Computed values

| Compound | Space group | System | Functional | Result |
|---|---|---|---|---|
| monoclinic Ga2O3 | - | Ar interstitial | r2SCAN | QTAIM charge of the Ar atom with the defect in the 0 charge state -0.06 e |
| Si2ON2 | Cmc21 | interstitial Ar | r2SCAN | QTAIM charge of the Ar atom with the defect in the 0 charge state -0.05 e |
| ordered In0.125Al0.875N | Cm | Ar interstitial, ordered alloy | r2SCAN | QTAIM charge of the Ar atom with the defect in the +2 charge state -0.01 e; QTAIM charge of the Ar atom with the defect in the +1 charge state -0.15 e; QTAIM charge of the Ar atom with the defect in the 0 charge state -0.22 e |